Computed values

Task: estimate the r²SCAN+rVV10 result for a surface O atom (bonded to 3 Mo, and to Si of the adsorbate; 0.3 Å above the adsorbate-free surface's top heavy atom) beside reacted SiMe3(OMe) (split into C3H9Si (on O) and CH3O (on Mo)) on Mo(110) with one threefold-site O atom per two top-layer Mo atoms (2×1 periodicity) (adsorbed at a surface density of 0.89 × 10¹⁴ per cm²) (remark: other products may be lower).
Answer: shortest O–Mo bond 2.14 angstrom, distance from O to its farthest bonded Mo neighbor 2.25 angstrom and substrate–adsorbate bond distance d(O–Si) 1.71 angstrom